DFT results

## the reaction SiF2(CH3)2* → SiF(CH3)2* + F* on Pt(111)
rev-vdW-DF2 results
Si-F distance in the transition state (breaking bond): 1.84 Å
magnitude of the transition state's imaginary frequency (rigid slab): 60 cm-1
net Bader charge on the adsorbate in the transition state: -0.08 e
zero-point correction to the forward barrier: -0.03 eV